First-principles data

Within rev-vdW-DF2, GeH4 adsorbed on bare Pd(111) (coverage 0.95 per nm², reacted: split into GeH (on Pd) and 3 × H (on Pd), 3 Ge-H bonds opened) is found to have a shortest bond from adsorbate Ge to surface Pd of 2.36 Å.